Formula; Symmetry; Case; Method; Remark; Result
NaInTe2; I4/mcm; -; r2SCAN+rVV10; -; formation energy -0.73 eV per atom
Ba15Zr4Ti12GeO48; R3m; spin polarisation off; HSE06; -; formation energy -3.21 eV per atom
Ba2Nb5O9 (001); P4/mmm; -; RPBE; on the BaO side of (001), N next to Ba, H to O; energy of NH3's fragments side by side in RPBE 0.09 eV
DyCu7Al5; Imm2; -; r2SCAN; -; "shear modulus 57 GPa; Young's modulus 147 GPa"